Calculated properties

Formula, Symmetry, Theory, Result
Sr2CrN3, P-1, r2SCAN shifted to the HSE06 gap, "n (λ = 589 nm, E at 4° to a) 2.55; index of refraction at 589 nm for light polarized almost perpendicular to the ac-plane 2.77; refractive index n for 589 nm light polarised at 20° to the c axis 3.33"
ScIrO4, P21/c, r2SCAN shifted to the HSE06 gap, "real part of the refractive index for E ∥ b at 589 nm 2.80; refractive index at 589 nm nearly normal to the ab plane 3.93; n (λ = 589 nm, E at 4° to a) 3.40"